Compound, Symmetry, System, Method, Remark, Computed E_gap [eV]
RbNaTlBi, -, "thin film exposing the (11-20) face, about 11 Å thick (on the ordered crystal's own axes)", HSE, -, 0.98
(1 0 0) Ba2Mn3As2O2 surface, "I4/mmm, #139", 7.8 Å film, PBEsol+DMFT, not the ground state, 0.00
(0001) Cu2Sn3 surface, "R-3c, #167", 5.2 Å film, HISS, -, 0.00
YSeF (yttrium fluoroselenide), "P4/nmm, #129", "(1 0 1)-oriented surface, 10.1 Å film", HSEsol, -, 2.55